{"compound": "clean Ru(0001)", "system": "reaction Cu(acac)2 → Cu(acac)* + acac* (dissociative adsorption), 1.01 nm² slab cell", "method": "rev-vdW-DF2//r2SCAN+rVV10", "remark": "not checked against measurements", "energy change on going from the separated reactants to the product [eV]": -3.11}
{"compound": "*MoO(OH) → *MoO₂ + *H over Mo(110)", "method": "RPBE//rev-vdW-DF2", "remark": "this method puts whole depositions too far uphill", "reaction energy for separately adsorbed reactants and products [eV]": -0.77}